Calculated properties

## U$_{2}$FeAl$_{20}$ [I$\bar{4}$2m]
DFT (r2SCAN) results
U 6d electron count per atom (filled states): 3.4
centre of gravity of the occupied U 6d states with respect to the Fermi energy: -3.04 eV
U 5f electron count per atom (filled states): 3.0
centre of gravity of the occupied U 5f states with respect to the Fermi energy: -0.71 eV
Fe 3d electron count per atom (filled states): 7.3
centre of gravity of the occupied Fe 3d states with respect to the Fermi energy: -2.25 eV

## Ta$_{3}$W$_{2}$Rh [P4/mmm]
DFT (r2SCAN) results
electric field gradient V$_{zz}$ at W: 7.43 ×10²¹ V/m²
(V$_{xx}$ − V$_{yy}$)/V$_{zz}$ at the W site: 0.00
electric field gradient V$_{zz}$ at Rh: -8.95 ×10²¹ V/m²
(V$_{xx}$ − V$_{yy}$)/V$_{zz}$ at the Rh site: 0.00

## SrAg$_{2}$NpCl$_{8}$ [P$\bar{1}$]
r²SCAN+rVV10 shifted to the HSE06 gap results
calculated absorption onset energy minus bandgap: 0.02 eV
direct absorption onset at α = 10 μm⁻¹: 5.24 eV
direct absorption coefficient at 589 nm: 0.00 per μm
ideal solar cell efficiency for a 0.5 μm thick absorber with direct absorption only: 12.1 %

## ordered HfGa$_{0.5}$Al$_{2.5}$ [Pbam]
DFT (r2SCAN) results
Hf 5d electron count per atom (filled states): 3.5
centre of gravity of the occupied Hf 5d states with respect to the Fermi energy: -3.04 eV
Ga 4s electron count per atom (filled states): 1.0
centre of gravity of the occupied Ga 4s states with respect to the Fermi energy: -7.36 eV
Ga 4p electron count per atom (filled states): 2.2
centre of gravity of the occupied Ga 4p states with respect to the Fermi energy: -4.28 eV

## Mg$_{6}$ZnIn$_{5}$ [P2/m]
DFT (r2SCAN) results
volume-normalised absorption cross-section of a small spherical particle in water over 400–700 nm: 5.5 μm²/μm³
volume-normalised absorption cross-section of a small spherical particle in water over 700–1350 nm: 3.0 μm²/μm³

## Ca$_{4}$Bi$_{2}$S [I4$_{1}$/acd]
r²SCAN+rVV10 results
energy above hull (E$_{hull}$): 64 meV/atom
crystal binding energy relative to isolated atoms: 3.83 eV atom⁻¹
density: 4.59 g cm⁻³
formation energy with SOC: -1.379 eV atom⁻¹

## TaWCo$_{6}$ [P$\bar{6}$m2]
DFT (r2SCAN) results
shear modulus: 117 GPa
Young modulus: 300 GPa
Poisson's coefficient ν: 0.28
density: 12.7 g cm⁻³
bulk modulus B: 230 GPa
universal anisotropic index: 0.20

## Cs3NbPoS3 [R3m]
hybrid DFT (HSE06) results
calculated min. direct gap: 2.97 eV
calculated E$_{g}$^SOC: 2.40 eV
calculated min. direct gap (incl. SOC): 2.49 eV